[DFT (r2SCAN)] Cu2 Se3 Si1 Te1 Zn1 in Cm: electron mass (along b) = 0.13 m_e, electron mass (at 9° from c) = 0.15 m_e, electron mass (at 9° from the normal to the bc plane) = 0.16 m_e
[DFT (r2SCAN)] La2ScAu3Ga4 in P-4m2: interband ε2 (0.5 eV) = 62, interband ε2 (0.75 eV) = 36, interband ε2 (1 eV) = 30, interband ε2 (1.25 eV) = 31, interband ε2 (1.5 eV) = 27, interband ε2 (2 eV) = 19
[DFT (r2SCAN)] Ag1 O8 Rb1 Tc2 in C2/m: field gradient Vzz (Rb) = -4.66 ×10²¹ V/m², field gradient's asymmetry (Rb) = 0.76, quadrupole coupling size (Rb) = 15.0 MHz, highest NQR line (Rb) = 8.21 MHz, field gradient Vzz (Ag) = 6.84 ×10²¹ V/m², field gradient's asymmetry (Ag) = 0.98
[DFT (r2SCAN)] Ba1 Ga3 Pd1 Pt1 in Cmcm: quadrupole coupling size (Pd) = 56.0 MHz, highest NQR line (Pd) = 14.9 MHz